Simulation summary

* Si32C16O48H32 supercell representing OSG (SiCOH) with one CH2 bridge per three oxygen bridges, reaction Si-C + HCl → Si-Cl + H-C of one molecule with one Si-C bond, one site picked for a low-lying TS, d(Si–C) = 1.87 Å, attacked Si bound to 2 O + 2 C, leaving C to 2 H + 2 Si, ∠Si–C–X = 108°, 108°, 120°: PBE0-D3(BJ) on r²SCAN+rVV10 geometries (remark: barely checked against measurements; the glass is a bond-switching model; probably about 0.2 eV too low, to judge by coupled cluster on molecules) transition-state energy (relative to the free gas and the empty glass) 1.15 eV, activation barrier (from the molecule's lowest state beside the bond) 1.46 eV
* reactant complex (RC) for SiCl3(CH2CH2CH3) + Si(NH2)(OSiH3)3 → SiCl2(NH2)(CH2CH2CH3) + SiCl(OSiH3)3 in the gas phase, singlet; second reactant: a molecular model of an amino group on oxide; surface modeled: silicon oxynitride: PW6B95-D3(BJ)//ωB97X-D3(BJ) (remark: not checked against measurements) enthalpy at 298 K relative to the separated reactants -30.9 kJ/mol
* the aqueous cleavage of the Si-C bond of SiF3-CH3 (a cluster model of a low-k organosilicate) by F⁻ with NH4⁺, 3 further explicit waters, etchant at 1 mol/L, its parts already together, an alternative to the lowest path found, associative path: LC-ωPBE-D3(BJ)/SMD//B3LYP-D4 (remark: this method missed its lab check) Gibbs energy barrier at 25 °C (largest rise from the reactants or any minimum reached first) 129.7 kJ/mol
* Al2O3 (amorphous, 7.2 surface OH per nm²), F atom (in a molecule with no bond to the surface; bonded to S; F-S 1.57 Å) of intact adsorbed SF4, coverage = 0.90/nm2: r²SCAN ΔSCF on r²SCAN+rVV10 geometries (remark: not checked against measurements; one small patch, and a learned potential made the glass; the surface is metastable, as it has a lower form; partly dissociated, with a bond stretched by over 18%; at best metastable, as a reacted form is lower) initial-state part of the F 1s shift (relative to F bonded to S in gaseous SF4, 1.66 Å from its heavy neighbour) 2.37 eV
* two MnP-type NiSi(010) electrodes joined by 7 S atoms per nm², stacking from bottom to top, close-packed rows parallel: r²SCAN + Landauer transport (remark: this method missed its lab check on sharp joins of pure metals; an idealized interface) specific resistance 2.80 fΩ m², mean electron reflection probability 60.9 %, Landauer conductance per area 0.2178 ×10¹⁵ S/m²
* (0001) face of ruthenium with 25% of its hcp hollows filled by oxygen in a 2×2 superstructure, surface Ru atom (bonded to 9 Ru, and to Se of the adsorbate; 1.2 Å below the adsorbate-free surface's top heavy atom) beside intact adsorbed H2Se, coverage = 0.99/nm2: PBEsol ΔSCF on r²SCAN+rVV10 geometries (remark: its lab check passed, but had no case like this; at best metastable, as a reacted form is lower) core-level Ru 3d5/2 binding energy (from the Fermi level, calibrated to one measured line) 279.67 eV, core-level Ru 3d5/2 binding-energy shift (relative to the substrate's own line) -0.32 eV
* Si28B6P4O75 model of BPSG with three B and two P for every 14 Si, reaction P=O + NH3 → P(NH2)-OH of one molecule with one P=O bond, at one 1.45 Å bond picked for a low transition state, with the attacked P bonded to O at 1.45, O at 1.56, O at 1.57 and O at 1.58 Å, and the double bond's O to P at 1.45 Å, the 2nd of 2 such: rev-vdW-DF2 on r²SCAN+rVV10 geometries (remark: not checked against measurements; the glass is a bond-switching model) energy of the molecule beside the bond before it reacts (relative to the free gas and the empty glass) -0.33 eV
* isolated slab with 5 metal-atom layers built from bulk ferroelectric Pca21 HfO2 in the (100) orientation, polar along c, both faces bare: r²SCAN+rVV10 (remark: not checked against measurements; the k-mesh can miss a band edge) ionisation energy (mean of both faces) 7.66 eV, electron affinity (mean of both faces) 3.36 eV, calculated band gap (counting any surface states) 4.3 eV
* the reaction Rh(C2H4)2(Cp)* + H* → Rh(C2H4)2* + CpH* on Rh(111): harmonic transition-state theory on optB88-vdW//rev-vdW-DF2 (remark: the same calculation in rev-vdW-DF2 missed its lab check on barriers; only an estimate, as no saddle converged) log10 of the forward rate constant in s⁻¹ (200 °C, per site at unit coverages) 4.3, log10 of the forward rate constant in s⁻¹ (300 °C, per site at unit coverages) 5.8, log10 of the forward rate constant in s⁻¹ (400 °C, per site at unit coverages) 6.9, log10 of the backward rate constant in s⁻¹ (300 °C, per site at unit coverages) -5.1
* clean W(110), surface W atom (bonded to H and 10 W, and to C of the adsorbate; level with the adsorbate-free surface's top heavy atom) beside intact adsorbed acetylacetone (enol), coverage = 0.88/nm2: PBEsol ΔSCF on r²SCAN+rVV10 geometries (remark: its lab check passed, but had no case like this) core-level W 4f7/2 binding energy (from the Fermi level, calibrated to one measured line) 31.30 eV, core-level W 4f7/2 binding-energy shift (relative to the substrate's own line) -0.10 eV
* gaseous Ir(OH), name: hydroxoiridium: B2GP-PLYP-D3(BJ)//ωB97X-D3(BJ) (remark: not checked against measurements; a ground state's spin is unsure; not a one-electron transition, so may not be a spectrum's first strong band) anion vertical detachment energy 1.41 eV
* amorphous Si3N4 with 4.3 NH2 and 4.3 NH per nm², reaction [C5H7O2]* + HfI4 → I* + [C5H7O2]HfI3 at a full inhibitor layer of acetylacetone (enol) (bound by Hacac + NH2* → C5H7O2* + NH3; 3.4 per nm²), 1.16 nm² cell, gas at 10 Pa: transition-state theory on rev-vdW-DF2//r²SCAN+rVV10 (remark: not checked against measurements; a higher saddle may lie on the way; its edge-sharing tetrahedra may be unusually reactive; one patch of a glass that a learned potential made; the slab has a lower form; with estimated vibrations) log10 of the net rate per site in s⁻¹, ignoring competing reactions (150 °C) -33.6, log10 of the net rate per site in s⁻¹, ignoring competing reactions (250 °C) -27.7, log10 of the net rate per site in s⁻¹, ignoring competing reactions (350 °C) -23.7
* crystalline InGaZnO4 (R3m) at a substitutional Ta doping level of 1.4×10²¹/cm³ (Ga-site fraction 11.1%), crystal with separate Ga and Zn layers, neutral dopants in a periodic supercell, undoped r2SCAN lattice parameters, without SOC: DFT (r2SCAN) (remark: not checked against measurements) band velocity relative to the undoped band's (corrected for the array's band folding, at the Fermi surface) 0.98, spectral weight kept by the unfolded band (at the Fermi surface) 94 %, share of the band on Ta (at the Fermi surface) 2.3 %, share of the band on the replaced atom before doping (at the Fermi surface) 2.0 %
* amorphous Ga-Zn-O with Ga:Zn = 1:1, O vacancy (charge +1; the missing O was bonded to 1 Ga and 2 Zn; nearest metals Ga at 1.6 Å, Zn at 1.8 Å, Zn at 2.3 Å, Ga at 3.1 Å and Ga at 3.5 Å): HSE06 on r²SCAN geometries (remark: not checked against measurements; a learned potential made the glass; this form is never the stable one in HSE06) standard deviation of the whole ESR pattern from In, Ga and H hyperfine splittings 84.5 mT, standard deviation of the whole ESR pattern from In, Ga and H hyperfine splittings (without the nucleus that adds most) 0.8 mT, participation ratio of the spin (as a share of a cell of about 160 atoms) 0.034
* low quartz (SiO2), Bi atom occupying a Si lattice site, total spin moment of 0 μB in the +1 charge state and 1 μB in the 0 charge state: DD-r²SCAN (remark: one vibration describes it poorly; such barriers missed their lab check, and real ones can be far lower) classical capture barrier from the configuration-coordinate curves (hole capture at charge 0) 0.94 eV, Marcus capture barrier (hole capture at charge 0) 0.77 eV
* C14 Laves phase LuOs2, r2SCAN-optimized geometry: DFT (r2SCAN) ballistic conductance per area (across the (0001) plane) 0.926 ×10¹⁵ S/m², ballistic conductance per area (across the (10-10) plane) 0.513 ×10¹⁵ S/m², ballistic conductance per area (across the (11-20) plane) 0.523 ×10¹⁵ S/m², ballistic conductance per area (across the (10-11) plane) 0.682 ×10¹⁵ S/m²